According to r2SCAN+rVV10, RaBi2Te4 [Pnma, No. 62] has a magnetization M of 0.00 μB/atom. At the DFT-LDA level, Mg3BeAl4Si4C9 [Cmcm, No. 63] shows a formation enthalpy of -0.13 eV per atom. According to HSE, Ba3Y2O6 [Cmce, No. 64] has a calculated smallest direct gap of 4.29 eV. According to r2SCAN+U, CaMn2O4 [P-6, No. 174] has a magnetization M of 0.00 μB/atom. According to r²SCAN, YAgO2 [R-3m, No. 166] has a calculated energy gap of 1.66 eV. According to r²SCAN, the (11-20) surface of Co4AlSi3 [R3] has a surface energy σ of 2.26 J/m2. According to r²SCAN, NbS2I2 [C2/m] has a formation enthalpy of -0.78 eV per atom. According to the study of a defect (r2SCAN+rVV10, against HSE06's band edges), a H interstitial defect in LiCaAs [Pnma, No. 62] has a defect formation energy E_f (E_F at midgap, most favorable chemical potentials) of 1.10 eV. At the r²SCAN level, Pd2GeSi [P2_1/m, No. 11] shows a volume per atom of 15.5 A^3/atom. At the r²SCAN level, Sc12Co2IrInSi2 [Immm] (remark: the magnetic order is undecided) shows a largest atomic magnetic moment of 0.73 μB, a saturation magnetization of 0.00 T, a magnitude of the spin polarisation P at the Fermi energy of 0.00 % and an energy of the lowest non-ferromagnetic order relative to the ferromagnetic state of -2 meV per magnetic atom. At the HSE06+MBD-FI (on r2SCAN+D4's structures) level, BiCu2SbS4 [Pmn2_1, No. 31] (scheme: MBD-FI, parts: layers) shows an exfoliation energy at the HSE06+MBD-FI level of 54.5 meV/Å^2. According to r²SCAN, Na6TiO4(O2)2 [P21/m] (remark: the magnetic order is undecided) has a magnetization M of 0.13 μB/atom. At the r²SCAN level, Cs2La2Ti3O10 [P2_1/c, No. 14] shows a density of 5.67 g/cm³ and an atomization energy per atom of 6.33 eV per atom. According to r²SCAN, Nb5Rh6Sb6 [Cm] has a shear modulus of 59 GPa and a Young's modulus of elasticity of 156 GPa. At the G0W0 from r2SCAN level, Ba12SrO6(O2)7 [R-3] shows a calculated QP gap at the G0W0 level of 5.84 eV. According to r²SCAN, La12Ir5OsO36 [P-1, No. 2] has a density of 7.12 g/cm³, an E_compound − E_competing phases of 8 meV atom⁻¹ and an atomization energy per atom of 6.08 eV per atom. At the r²SCAN level, V13S24 [R-3] shows a volume per atom of 18.1 A^3/atom. At the r²SCAN level, Mg6Ni16As7 [Fm-3m, No. 225] shows a density of 7.16 g/cm³, an E_compound − E_competing phases of 8 meV atom⁻¹, an atomization energy per atom of 3.96 eV per atom and a density of states at the Fermi level of 0.42 per eV per atom. According to r²SCAN, KAgCO3 [Ibca, No. 73] has a bulk modulus B_0 of 39 GPa. According to r²SCAN, LaAl3C3 [Pnma, No. 62] has a volume per atom of 13.5 A^3/atom. According to r2SCAN+rVV10, the (01-18) surface of SiPCl [R3m] (remark: may be polar) has a surface energy σ of 0.75 J/m2. According to r²SCAN, a BaSrCaH2S2(110) slab [I4mm, No. 107] has an ionization potential (IP) of 4.76 eV. At the r²SCAN level, a neutral Ga vacancy in CaSc3Rh8Ga4 [Pm-3m] (Ga-rich) shows a formation enthalpy of 3.83 eV. At the r²SCAN level, SrLa3Mn2Ta2O12 [P1] shows a calculated smallest direct gap of 0.46 eV.